Computed values

When KLiTe (P4/nmm, No. 129) (+1.5% biaxial strain in the (001) plane) is calculated with WC (remark: doubtful), the orientationally averaged effective hole mass (harmonic average) is 0.623 m_0.
We ran LDA on Ga2CS (P3m1, No. 156) and found that its orientationally averaged effective hole mass (harmonic average) is 0.365 m_0, its VRH shear modulus G is 59.89 GPa, its isotropic Young's modulus in the Voigt–Reuss–Hill (VRH) scheme is 149.4 GPa, its elastic stiffness c11 is 227.7 GPa and its elastic stiffness c12 is 66.61 GPa.
We ran PBE on HfZr2O6 (C2, No. 5) (-2.4% uniaxial strain along [100]) (remark: doubtful) and found that its orientationally averaged effective hole mass (harmonic average) is 2.449 m_0.
We ran PBE on KScHf2O6 (Amm2, No. 38) and found that its orientationally averaged effective hole mass (harmonic average) is 1.820 m_0.
We ran PBE on icosahedral boron arsenide (B6As) (remark: doubtful) and found that its orientationally averaged effective hole mass (harmonic average) is 0.636 m_0.
When WMoO6 (P6/mmm) is calculated with PBEsol (remark: doubtful: the gap is so narrow that the bands may be inverted), the orientationally averaged effective hole mass (harmonic average) is 1.897 m_0.
We ran revPBE on Sr2ZrHfO6 (P4/mmm, No. 123) (at 8 GPa) (remark: doubtful) and found that its orientationally averaged effective hole mass (harmonic average) is 1.230 m_0.
When In2GaPAs2 (Cm, No. 8) is calculated with r2SCAN+D4, the orientationally averaged effective hole mass (harmonic average) is 0.106 m_0.
We ran PBE+D3 on GeSiO4 (P2_1, No. 4) (-1.2% biaxial strain in the (100) plane) and found that its orientationally averaged effective hole mass (harmonic average) is 2.390 m_0, its strain energy per atom is 0.674 meV atom⁻¹ and its average in-plane stress (σxx + σyy)/2 (tensile > 0) is -0.753 GPa.
When Y3Al2BN6 (P3m1) is calculated with PBE, the orientationally averaged effective hole mass (harmonic average) is 3.434 m_0.
When Ge2STe (Cm, No. 8) (+1% biaxial strain in the (001) plane) is calculated with GLLB-SC, the orientationally averaged effective hole mass (harmonic average) is 0.344 m_0.
When Cd3In2SnO8 (Cm, No. 8) is calculated with mBJ, the orientationally averaged effective hole mass (harmonic average) is 4.934 m_0.